According to ωB97M-V/SMD//B3LYP-D4, the second transition state in the aqueous cleavage of the Y-O bond of Y(OH)2(H2O)-OY(OH)2(H2O) (a cluster model of Y2O3) by HF2⁻ (3 further explicit waters, etchant at 1 mol/L, a path on which the metal first binds the new group; at this point: Y-F forms) has an IAO partial charge of the central Y of 1.40 e.